* ordered SrTe0.75S0.25 [Pm-3m]: DFT (PBEsol) volume 34.0 Å³/atom
* YScAlN3 [P3m1], -1.6% axial strain in the [1-100] direction: N12 volume 11.0 Å³/atom
* LiAgSc2S4 [I-4]: DFT (r2SCAN) density 2.941 g/cm³, mean distance to the nearest neighbour 2.464 Å, lattice constant a 5.726 Å, lattice constant c 11.47 Å, mean distance from the Sc site to its 4 nearest neighbours 2.447 Å
* LaRhPoO6 [P312]: PET-MAD-S 1.6 (machine-learned potential) elastic constant C44 51.99 GPa, Poisson's ratio (Hill average) 0.338, longitudinal speed of sound in a polycrystal 5.206 km/s, transverse speed of sound in a polycrystal 2.577 km/s, elastic Debye temperature 353.3 K
* RbRhF6 [R-3m]: DFT (r2SCAN) largest spin moment on one atom 1.121 μB
* Zr2Fe2Al [Immm], -1.5% axial strain in the [100] direction: DFT (PBEsol) density of states within about 0.2 eV of the Fermi level 0.764 states/eV per atom, energy relative to the unstrained cell 1.406 meV/atom, uniaxial stress, positive in tension -1.881 GPa
* BaCdIn3 [I-4m2], +2% axial strain in the [100] direction: hybrid DFT (HSE06) theoretical band gap 0.00 eV
* CaInP [P3m1]: BLYP+D3 hole mass (harmonic mean over directions) 0.224 m_e
* CdGaAsSe [R3m]: DFT (LDA) formation energy -0.40 eV/atom
* CaScTaCu2 [I-4m2]: HISS (remark: doubtful: it relaxed to a cell whose proportions differ from the given one's by over 8%) volume 21.0 Å³/atom
* KNaCdTe2 [I-4m2]: RPA@r2SCAN formation energy -0.92 eV/atom
* Ni2Ga [I4/mcm], P = 8 GPa: DFT (r2SCAN) volume 11.5 Å³/atom
* Na4RaP2 [R-3m], -1% axial strain in the [1-100] direction: DFT (r2SCAN) lowest optical phonon at the zone centre (negative if imaginary) 56.58 cm⁻¹
* β-SeO2 [Pmc21], +0.8% biaxial strain in the (001) plane: evGW@r2SCAN theoretical band gap 6.29 eV
* MgTaIr2 [I4/mmm]: DFT (PBEsol) elastic Debye temperature 362.5 K
* AgTaSe3 [Cmcm]: DFT (LDA) density of states within about 0.2 eV of the Fermi level 0.082 states/eV per atom